When Zr incorporated on the Ti sublattice in Co4RhTi [F-43m] (1/4 substitution) is calculated with r2SCAN (remark: doubtful), the substitution energy E_sub is -0.14 eV.
When Sn incorporated on the Bi sublattice (site 1 of 2) in BiO2 [Pnna] (1/16 substitution) is calculated with r2SCAN, the substitution energy E_sub is 0.25 eV.
We ran r2SCAN on Nb incorporated on the Ti sublattice in CoPdTi2 [P4/mmm] (1/16 substitution) and found that its substitution energy E_sub is 0.48 eV.
When Cd incorporated on the Sn sublattice (site 1 of 3) in CaNb6Sn6 [P6/mmm] (1/12 substitution) is calculated with r2SCAN, the substitution energy E_sub is 1.45 eV.
We ran r2SCAN on W incorporated on the Nb sublattice in Nb2PdS6 [C2/m] (1/6 substitution) (remark: doubtful: it includes the strain energy of another functional's geometry) and found that its substitution energy E_sub is 1.82 eV.
We ran rMS-RPBEl on Pb substituting for Mo in Nb2MoRu [Fm-3m] (1 in 8) (remark: doubtful: it includes the strain energy of another functional's geometry) and found that its substitution energy E_sub is 2.63 eV.
We ran r2SCAN on Ca incorporated on the Sr sublattice in PdSbSr [I4_1md] (1/10 substitution) and found that its substitution energy E_sub is 0.25 eV.
We ran PBEsol+D3(BJ) on Ag substituting for Sb in tetradymite-type Sb2SeTe2 [R-3m] (1 in 14) (remark: doubtful: it includes the strain energy of another functional's geometry) and found that its substitution energy E_sub is 0.75 eV.
We ran SevenNet-0 (machine-learned potential) on P incorporated on the As sublattice (next to 3 Al and 1 In) in Al4As3In2Sb3 [P1] (1/6 substitution) and found that its substitution energy E_sub is 0.02 eV.
We ran PET-OMat-S (machine-learned potential) on Zr incorporated on the Pt sublattice in 1T-PtSe2 [P-3m1] (1/9 substitution) (remark: doubtful: it includes the strain energy of another functional's geometry) and found that its substitution energy E_sub is -1.64 eV.
We ran PET-OMAD-S (machine-learned potential) on Pb incorporated on the Al sublattice in ordered Ga0.75Al0.25P [C222_1] (1/8 substitution) and found that its substitution energy E_sub is 2.09 eV.
When As incorporated on the Po sublattice in OPoTh [P4/nmm] (1/8 substitution) is calculated with PBEsol, the substitution energy E_sub is 0.64 eV.
We ran r2SCAN+rVV10 on Br incorporated on the Cl sublattice (site 2 of 2) in CaCl6Na2Pb [R3] (1/18 substitution) and found that its substitution energy E_sub is 0.38 eV.
When Al incorporated on the Ge sublattice (site 1 of 11) in Ge11Sn [Pm] (1/44 substitution) is calculated with PBEsol, the substitution energy E_sub is 0.18 eV.
We ran rev-vdW-DF2 on Sc incorporated on the Ge sublattice in beta-Ge2Mo (1/18 substitution) (remark: doubtful: it includes the strain energy of another functional's geometry) and found that its substitution energy E_sub is -0.65 eV.
We ran MS-B86bl on B incorporated on the Sb sublattice in rhombohedral Sb2Te3 (1/14 substitution) (remark: doubtful: it includes the strain energy of another functional's geometry) and found that its substitution energy E_sub is 1.82 eV.
When Ag incorporated on the Al sublattice (site 1 of 3) in h-Al2Ti (1/24 substitution) is calculated with r2SCAN, the substitution energy E_sub is 0.70 eV.
We ran PBEsol on Ta incorporated on the In sublattice in Ni3Sn-type InTi3 (1/6 substitution) and found that its substitution energy E_sub is 1.11 eV.
When Sb incorporated on the Hf sublattice in rock salt CHf (1/16 substitution) is calculated with r2SCAN, the substitution energy E_sub is 6.89 eV.
We ran r2SCAN on Ti incorporated on the Nb sublattice (site 2 of 2) in NbRh [Pmma] (1/12 substitution) (remark: doubtful: the cells may differ in a second way, such as a distortion that only some of them made, so their differences needn't come from the stated change) and found that its substitution energy E_sub is -0.69 eV.
When Co incorporated on the Nb sublattice in fergusonite NbO4Y [C2/c] (1/4 substitution) is calculated with r2SCAN, the substitution energy E_sub is 9.06 eV.
When Bi incorporated on the Ti sublattice in SnTi3 [Pm-3m] (1/24 substitution) is calculated with PET-OMat-S (machine-learned potential), the substitution energy E_sub is 0.99 eV.
When Zr incorporated on the Cu sublattice in CuO2Sr [Cmcm] (1/8 substitution) is calculated with PBEsol, the substitution energy E_sub is -4.73 eV.
We ran r2SCAN on S incorporated on the O sublattice (site 3 of 4) in Cu4GaIn3O8 [P2/m] (1/16 substitution) and found that its substitution energy E_sub is 2.62 eV.